Calculated properties

| crystal | case | functional | remark | result |
|---|---|---|---|---|
| single Au atom adsorbed on Ag(110) | - | transition-state theory on PBEsol with r²SCAN+rVV10's prefactor | the same calculation in r2SCAN+rVV10 missed its lab check on barriers; the prefactor is assumed, and may be tenfold off | exchange frequency per pathway with a surface atom at 25 °C 5.2e+06 s⁻¹; exchange frequency per pathway with a surface atom at 100 °C 6.4e+07 s⁻¹; exchange frequency per pathway with a surface atom at 250 °C 1.1e+09 s⁻¹; exchange frequency per pathway with a surface atom at 400 °C 5.6e+09 s⁻¹ |
| amorphous indium gallium zinc oxide with an atomic ratio of In:Ga:Zn = 2:3:1 | O atom (bonded to 1 In, 2 Ga and 1 Zn; to 1 In and 3 Ga without the defect; 2.70 Å from the defect) at interstitial H (charge -1; as a hydroxyl; nearest metals In at 2.6 Å, Ga at 2.8 Å, In at 2.9 Å, Ga at 3.0 Å and In at 3.1 Å) | LAK on r²SCAN geometries | such values missed their lab check; a learned potential made the glass; metals trap two of the electrons, and in HSE06 such forms are almost never as stable as charge +1; includes a lasting rearrangement of the glass | ¹⁷O quadrupole coupling C_Q (eQV_zz/h) 5.43 MHz |
| two MoSSe layers sliding from AbA BcB to AbA CaC stacking, the top one S-Mo-Se and the bottom one Se-Mo-S from below | in-plane lattice strained -2% along both axes, site letters run upward, cations lowercase and anions uppercase | r²SCAN+rVV10 | not checked against measurements | lattice constant set equal to that of the correspondingly strained monolayer 3.171 Å; magnitude of the electrostatic potential difference between the vacua on either side of a lone MoSSe layer on this lattice 0.759 V; change in electrostatic potential difference across the slab (vacuum above minus vacuum below) 120.7 mV; 2D switchable OOP polarization (half the absolute change in dipole moment per area) 0.534 pC/m; interlayer cohesive energy 22.10 meV/Å^2; sliding activation barrier E_a 14.70 meV per unit cell |
| bare (111)-oriented aluminum surface | ordered monolayer of the carboxylic acid C7H6O2 (R-COOH → RCOO* + ½ H2, R = phenyl), molecular coverage 4.15 nm⁻², 2 per periodic cell | rev-vdW-DF2 | not checked against measurements | substrate work function before coating 4.23 eV |
| (0001)-oriented β-Si3N4 with 6.0 NH2 and 6.0 NH surface species per nm² | band of the N-C stretch of CH3 bonded to N (mixed with the N-C stretch of CH2 bonded to C and N; C-C stretch of CH3 bonded to C; one mode per cell) at the reacting site after the step N-Hf(NH2)(NEtMe)2* + NH3 → N-Hf(NH2)2(NEtMe)* + HNEtMe (earlier: Hf(NEtMe)4 binds at N-H and loses NEtMe as HNEtMe, then NH3 replaces the grafted group's NEtMe with NH2, releasing HNEtMe), 1.5 nm² supercell | rev-vdW-DF2 | such values missed their lab check in r2SCAN+rVV10; the product may have lower forms | harmonic frequency 1105 cm⁻¹ |
| OH-terminated amorphous SiO2 (4.1 OH nm⁻²) | band of the antisymmetric Si-O stretch of O bonded to two Si (one mode per cell) at the reacting site after the step O-H* + SiMe3(NC4H8) → O-SiMe2(NC4H8)* + CH4, 1.5 nm² supercell | rev-vdW-DF2 | one small patch, and a learned potential made the glass; the product may have lower forms | mean internuclear distance r of the bonds taking part in the stretch 1.631 Å |
| reactant complex of the gas-phase oxidative addition NbCp(CO)3 + CH3OH → NbH(CH3O)Cp(CO)3 | spin multiplicity 1 | ωB97X-D3(BJ) | - | entropy difference ΔS vs. free reactants (298 K, 1 bar) -160.2 J/(mol K); Hirshfeld partial charge summed over the first reactant's atoms -0.21 e |
| gaseous Si(NMe2)2(OMe) | name: bis(dimethylamido)(methoxo)silicon | binary-encounter-Bethe (BEB) theory on G0W0 levels//ωB97X-D3(BJ) | this method missed its lab check | peak electron-impact total ionization cross section (TICS) 25.6 Å² |
| one germanium atom adsorbed on a 1T-phase HfS2 monolayer | - | transition-state theory on rev-vdW-DF2 with r²SCAN+rVV10's prefactor | the same calculation in r2SCAN+rVV10 missed its lab check on barriers | rate constant k_hop(25 °C) per path, easiest direction 29000 s⁻¹; rate constant k_hop(100 °C) per path, easiest direction 1.2e+06 s⁻¹; rate constant k_hop(250 °C) per path, easiest direction 9.2e+07 s⁻¹; rate constant k_hop(400 °C) per path, easiest direction 1e+09 s⁻¹ |
| interstitial O close to the interfaces between SiO2 and both polar basal faces of 4H-SiC (model 3) | 5.6 Å deep on the 4H-SiC side of interface 1, Si-face 4H-SiC(0001)/SiO2, 1 C + 2 Si bonds at q = +2, 4 Si bonds at q = -2 | DFT-HSE06 | one site in one model; its depth differs with its charge | net spin magnetic moment in charge state -2 0.00 μ_B; d(O–Si), shortest bond of the O atom, q = -2 1.759 Å; IAO charge of the O atom, charge state -2 -0.90 e |
| gas-phase abstraction Rh(EtCp)(chd) + CH3 → Rh(cyclo[C(CHCH3)CHCHCHCH])(chd) + CH4 | chd: 1,3-cyclohexadiene | ωB97X-D3(BJ) | - | activation entropy at 298 K and 1 bar relative to the separated reactants on the doublet surface -134.7 J/(mol K); ZPVE term in the enthalpy barrier for the doublet channel with respect to infinitely separated reactants -3.6 kJ/mol |
| Si | gold at a substitutional site paired with antimony at a substitutional site, charge 0, spin 1, about C3v symmetry, nucleus: Sb with 3 Si at 2.52 to 2.53 Å and 1 Au at 2.62 Å, part of the defect, 2.62 Å from the atom with the most spin | DD-PBE0 on HSE06 geometries | the ground state is unsure | ¹²¹Sb quadrupolar coupling constant C_Q 271 MHz; atomic spin population (Voronoi partitioning) 0.015 electrons |